Simulation summary

We ran RPBE//r2SCAN+rVV10 on the reaction Ru(EtCp)(dmpd) → C14H19Ru* + H* (by C-H scission; Ru(EtCp)(dmpd) = (2,4-dimethylpentadienyl)(ethylcyclopentadienyl)ruthenium) on bare Ru(0001) (1.01 nm² cell) (remark: r2SCAN+rVV10 missed its lab check on barriers; a lower path may exist) and found that its TS energy relative to separated reactants is 1.34 eV.
When the reaction Si-C + NH3 → Si-NH2 + H-C of one molecule with one Si-C bond in OSG (SiCOH) with a Si-CH₂-Si to Si-O-Si ratio of 1:3 (Si₃₂C₁₆O₄₈H₃₂ cell) (one bond selected for low ETS, r = 1.86 Å, θ(Si–C–X) = 105°/106°/126°, nearest neighbors of attacked Si: 2 O and 2 C, of leaving C: 2 H and 2 Si) is calculated with PBE0-D3(BJ) on r2SCAN+rVV10 geometries (remark: barely checked against measurements; the glass is a bond-switching model; probably about 0.2 eV too low, to judge by coupled cluster on molecules), the energy of the activated complex relative to the free gas and the bare glass is 1.65 eV and the reaction barrier measured from the molecule's most stable state beside the bond is 2.02 eV.
When the reaction [C5H7O2]* + Hf(NMe2)4 → NMe2* + [C5H7O2]Hf(NMe2)3* (Hf(NMe2)4 = tetrakis(dimethylamido)hafnium) at a full inhibitor layer of acetylacetone (enol) (bound by Hacac + OH* → C5H7O2* + H2O; 2.8 per nm²) on Cu₂O(100) with bridging OH at an areal density of 5.6/nm², standing in for copper's native oxide (slab cell with a surface area of 1.43 nm²) is calculated with optB88-vdW//r2SCAN+rVV10 (remark: not checked against measurements; from a constrained structure, not a true saddle), the TS energy relative to separated reactants is 1.00 eV and the ETS − EIS, with the adsorbed state as initial state (IS) is 1.79 eV.
We ran r2SCAN+rVV10 on the reaction HfCl4 → HfCl3* + Cl* at a full inhibitor layer of CF3COOH (bound by CF3COOH → C2OF3* + O* + ½ H2; 3.4 per nm²) on pristine W(110) (slab cell with a surface area of 1.48 nm²) (remark: not checked against measurements; from a constrained structure, not a true saddle) and found that its TS energy relative to separated reactants is -1.26 eV, its ETS − EIS, with the adsorbed state as initial state (IS) is 0.01 eV and its change in transition-state energy due to the inhibitor (inhibited − uninhibited, most favorable site on each) is 1.77 eV.
We ran rev-vdW-DF2//r2SCAN+rVV10 on the reaction RuCp2 → C10H9Ru* + H* (by C-H scission; RuCp2 = bis(cyclopentadienyl)ruthenium) at a full inhibitor layer of 3-hexyne (bound by hexyne → C6H9* + ½ H2; 2.7 per nm²), less one molecule per cell, on bare Cu(111) (1.48 nm² cell) (remark: not checked against measurements; an unconfirmed saddle; the inhibitors move aside, over an unknown barrier) and found that its TS energy relative to separated reactants is 0.70 eV, its ETS − EIS, with the adsorbed state as initial state (IS) is 1.44 eV and its change in transition-state energy due to the inhibitor (inhibited − uninhibited, most favorable site on each) is 0.24 eV.
When the reaction Si-O + H2 → Si-H + H-O of one molecule with one Si-O bond in a-SiO₂ (attack on Si bonded to 4 O, cleaving one typical 1.62 Å bond to O that bridges 2 Si at 139°) is calculated with PBE0-D3(BJ) on r2SCAN+rVV10 geometries (remark: barely checked against measurements; a learned potential made the glass; probably about 0.2 eV too low, to judge by coupled cluster on molecules; the highest of 2 saddles), the energy of the activated complex relative to the free gas and the bare glass is 2.69 eV and the reaction barrier measured from the molecule's most stable state beside the bond is 2.75 eV.
When the reaction N-H* + Ru(tmm)(CO)3 → N-Ru(CO)3(tmm·H)* (Ru(tmm)(CO)3 = tricarbonyl(trimethylenemethane)ruthenium) at a full inhibitor layer of CF3COOH (bound by CF3COOH + NH2* → C2O2F3* + NH3; 3.4 per nm²), less one molecule per cell, on amorphous Si₃N₄ film surface with NH₂ and NH site densities of 4.3 and 4.3 nm⁻², respectively (slab cell with a surface area of 1.16 nm²) is calculated with ωB97M-V//r2SCAN+rVV10 (remark: not checked against measurements; from a constrained structure, not a true saddle; its edge-sharing tetrahedra may be unusually reactive; one patch of a glass that a learned potential made; the slab has a lower form; the true top may be higher), the TS energy relative to separated reactants is 0.45 eV, the ETS − EIS, with the adsorbed state as initial state (IS) is 1.24 eV and the change in transition-state energy due to the inhibitor (inhibited − uninhibited, most favorable site on each) is -0.10 eV.
We ran r2SCAN on r2SCAN+rVV10 geometries on the reaction Si-H + HF → Si-F + H2 of one molecule with one Si-H bond in a-SiCN:H (39 at.% H, Si₃₆N₂₂C₂₈H₅₄) (lowest value found among bonds of this type) (remark: barely checked against measurements; the glass is a bond-switching model; probably about 0.2 eV too low, to judge by coupled cluster on molecules) and found that its energy of the activated complex relative to the free gas and the bare glass is 0.66 eV.